Simulation summary

We ran hybrid DFT (HSE06) on RbTl<sub>4</sub>Br<sub>5</sub> (space group R-3m) and found that its calculated band gap is 3.15 eV. When TmRh6As4 (space group P-6m2, hexagonal) is calculated with DFT (r2SCAN), the formation energy is -0.75 eV per atom. When AgBiHf<sub>2</sub>O<sub>6</sub> (space group R3) is calculated with DFT (r2SCAN), the net magnetic moment is 0.00 μB per atom. We ran DFT (r2SCAN) on Rb<sub>4</sub>LiYO<sub>4</sub> (space group I222) and found that its formation energy is -1.89 eV per atom.